tetragonal Ti9Mo2Re6Cd2 (I4/mmm, no. 139), (001) surface plane
functional: r²SCAN+rVV10
γ_surf: 1.0 J/m^2

tetragonal HoRhIrSi2 (P4/nmm, no. 129)
functional: DFT (r2SCAN)
E_form: -1.2 eV atom⁻¹

rhombohedral YAlO3 (R-3c, no. 167)
functional: DD-r²SCANH with spin-orbit coupling
DD-r2SCANH minimum direct gap minus fundamental gap: 0.05 eV

HfO2: the (−111) surface of monoclinic HfO2 with 5 F and 1 H added, and 2 O removed, structure e0f8da
functional: PBEsol
energy relative to the starting structure: -0.23 eV

hexagonal Sr2Ir2I (P-6m2, no. 187), face: (0 0 1)
functional: PBEsol, with faces that a learned potential relaxed and DFT didn't
nanoparticle formation energy ΔEf at a size of 5 nm, using slab models relaxed only with a machine-learned interatomic potential: -0.560 eV atom⁻¹

rhombohedral ScOCl (R-3m, no. 166)
functional: G₀W₀@r²SCAN
calculated G0W0 band gap: 6.17 eV

H in Pd with 100 ppm vacancies at 160 °C
functional: DFT (PBE)
diffusion barrier: 0.251 eV
trap-site binding energy: 0.150 eV

PdCuZn2 (Fm-3m)
functional: DFT (r2SCAN)
mass density: 9.39 g/cm³
decomposition energy (negative if stable): 25 meV/atom
cohesive energy per atom: 3.06 eV atom⁻¹
electronic density of states at the Fermi level N(EF): 0.30 per eV per atom

rhombohedral PbHg(BO3)2 (R-3, no. 148)
functional: r²SCAN+rVV10
E_form: -1.7 eV atom⁻¹

monoclinic BiICl2 (C2/m, no. 12), (001) surface plane
functional: optB86b-vdW
valence band maximum below the vacuum level: 7.0 eV

chalcopyrite CuGaS2
functional: hybrid DFT (HSE06)
calculated energy gap: 2.1 eV
measured: band gap 2.49 eV (chalcopyrite, direct)

monoclinic Hg2P3Cl (C2/c, no. 15)
functional: r²SCAN+rVV10
mass density: 6.70 g/cm³
decomposition energy (negative if stable): -44 meV/atom
cohesive energy per atom: 2.55 eV atom⁻¹

rhombohedral Cs2Ba5Au10Sn2 (R-3m, no. 166)
functional: DFT (PBE)
mass density: 7.88 g/cm³
decomposition energy (negative if stable): 25 meV/atom
cohesive energy per atom: 3.15 eV atom⁻¹
electronic density of states at the Fermi level N(EF): 0.53 per eV per atom

Mg2ScAlO5 (R3m)
functional: DD-r²SCANH
calculated energy gap: 7.4 eV

monoclinic CsAg(NO3)2 (C2/m, no. 12)
functional: DFT (r2SCAN)
ε_STH − ε_VBM: 2.65 eV
hole self-trapping energy: 1.24 eV

tetragonal Ba2Zn (I4/mmm, no. 139), (001) surface plane
functional: RPBE
N adsorption energy (RPBE): -0.04 eV